Formula & Space group & System & Method & Result \\
\hline
(10-10)-oriented CaTaN$_2$ surface & No. 166 & 9.1 Å film & HISS+SOC & work function φ 3.91 eV \\
Cu$_5$AlP & No. 123 & neutral missing Cu atom (VCu) (12-fold site), 28-atom cell & r2SCAN+D3(BJ)-ATM & density of electronic states g(E) within roughly 0.4 eV on either side of the Fermi level 0.317 states/eV per atom \\
YScAl2N4 & R3m & - & PET-OMat-S (machine-learned potential) & lowest zone-center optical phonon frequency (negative if imaginary) 125.9 cm⁻¹ \\
Sn$_3$PtS$_4$Se$_4$ & No. 6 & Sb dopant on a Sn site (SbSn) (next to 3 S and 3 Se), 1 in 6 & rVV10 & substitution energy E$_{sub}$ 0.94 eV \\